Simulation summary

formula	case	functional	remark	isotropic ¹³C hyperfine coupling a [MHz]	axial ¹³C hyperfine coupling b (A∥ = a + 2b) [MHz]
cubic diamond (C)	B_C-Sn_C complex, charge 0, spin 1/2, about C3v symmetry, nucleus: C with 4 C at 1.52 to 1.55 Å, 5.47 Å from the atom with the most spin, mean of 3 alike	r2SCAN on HSE06 geometries	in a test radical the isotropic part was over 25% off the all-electron value	4.48	0.91